DFT results

compound  case  functional  remark  initial-state O 1s core-level shift (CLS) from the mean O binding energy in the defect-free film [eV]  initial-state O 1s core-level binding energy shift relative to the same atom in the defect-free structure [eV]
a-InGaZnO (In:Ga:Zn = 4:1:1)  O atom (bonded to 3 In; 3.65 Å from the defect) at an O vacancy (charge +2; the missing O was bonded to 4 In; nearest metals In at 2.0 Å, In at 2.6 Å, In at 2.6 Å, In at 2.7 Å and In at 3.6 Å)  r²SCAN  not checked against measurements; a learned potential made the glass; includes a lasting rearrangement of the glass; without the cell's charged background, about 0.2 eV higher per unit of positive charge; with the core hole its sign may differ  -0.31  -0.13